With harmonic transition-state theory on RPBE//rev-vdW-DF2, we obtain for the reaction Rh(cod)(Cp)* → Rh(Cp)* + cod* on Rh(211) precovered with 11.2 H per nm² (1.78 nm² cell, cod: 1,5-cyclooctadiene) (remark: an adsorbate's ring lies on the surface, and has nearly left its metal; DFT didn't follow the whole path; may be too fast, as any rise to the separated fragments isn't counted; the reactant is unbound in this method, so this means little) a log10 of the forward rate coefficient in s⁻¹ at 200 °C of -8.3, a log10 of the forward rate coefficient in s⁻¹ at 300 °C of -4.5 and a log10 of the forward rate coefficient in s⁻¹ at 400 °C of -1.9.
Calculations on the reaction Ru(CH2CHCHCH2)(PhEt)* + O* → Ru(CH2CHCHCH)(PhEt)* + OH* on Ru(10-15) precovered with 5.9 O per nm² (1.69 nm² cell, PhEt: ethylbenzene) with harmonic transition-state theory on r2SCAN+rVV10//rev-vdW-DF2 (remark: the same calculation in rev-vdW-DF2 missed its lab check on clean surfaces' barriers; the layer rearranges into a higher form than its reference, and a lower one may exist; the search may have missed a lower arrangement of the layer; may be too fast, as any rise to the separated fragments isn't counted) yield a log10 k_fwd (s⁻¹ per site, unit coverages) at 200 °C of 1.7, a log10 k_fwd (s⁻¹ per site, unit coverages) at 300 °C of 3.6 and a log10 k_fwd (s⁻¹ per site, unit coverages) at 400 °C of 5.0.
With harmonic transition-state theory on RPBE//rev-vdW-DF2, we obtain for the reaction Ir(C2H4)2(acac)* → Ir(CH3C(O)CC(CH3)O)(C2H4)2* + H* on Ir(111) precovered with 2.5 acac per nm² (1.61 nm² cell, acac: acetylacetonate) (remark: the barrier may be far too high, as the path may not begin at the reactant's lowest pose; may be too fast, as any rise to the separated fragments isn't counted; the reactant is unbound in this method, so this means little) a log10 of the forward rate coefficient in s⁻¹ at 200 °C of -36.7, a log10 of the forward rate coefficient in s⁻¹ at 300 °C of -28.7 and a log10 of the forward rate coefficient in s⁻¹ at 400 °C of -23.1.
With harmonic transition-state theory on rev-vdW-DF2, we obtain for the transfer of one oxygen atom from N₂O* to the surface, leaving N₂*, on Mo(110) initially covered with 2.3 EtCp groups/nm² (1.75 nm² cell) (remark: this method missed its lab check on clean surfaces' barriers; an adsorbed state may be short-lived; it may split as it lands) a log10 of the forward rate coefficient in s⁻¹ at 200 °C of 12.7, a log10 of the forward rate coefficient in s⁻¹ at 300 °C of 12.8 and a log10 of the forward rate coefficient in s⁻¹ at 400 °C of 12.8.
Calculations on the reaction Ru(tmm)(CO)3* → Ru(CH2C(CH)CH2)(CO)3* + H* on Al-terminated RuAl(100) precovered with 5.0 C2H5 per nm² (1.61 nm² cell, tmm: trimethylenemethane) with harmonic transition-state theory on r2SCAN+rVV10//rev-vdW-DF2 (remark: the same calculation in rev-vdW-DF2 missed its lab check on clean surfaces' barriers; may be too fast, as any rise to the separated fragments isn't counted) yield a log10 of the forward rate coefficient in s⁻¹ at 200 °C of -12.6, a log10 of the forward rate coefficient in s⁻¹ at 300 °C of -8.4, a log10 of the forward rate coefficient in s⁻¹ at 400 °C of -5.4 and a log10 of the unblocked reaction probability per gas-surface encounter at 300 °C (no blocking by the layer) of -22.1.
Calculations on CH₂NH₂(ads) → CH₂NH(ads) + H(ads) on Al-terminated NiAl(100) with harmonic transition-state theory on optB88-vdW//rev-vdW-DF2 (remark: the same calculation in rev-vdW-DF2 missed its lab check on barriers) yield a log10 of the forward rate coefficient in s⁻¹ at 200 °C of 5.6, a log10 of the forward rate coefficient in s⁻¹ at 300 °C of 6.9, a log10 of the forward rate coefficient in s⁻¹ at 400 °C of 7.8 and a lg(k_rev/s⁻¹) at 300 °C, site-normalised, unit coverages of 0.8.